Simulation summary

formula & space group & case & functional & calculated smallest direct gap [eV] \\
\hline
Sc3AlN4 & C2/m & (010) surface, 4.6 Å film & HSEsol & 1.238 \\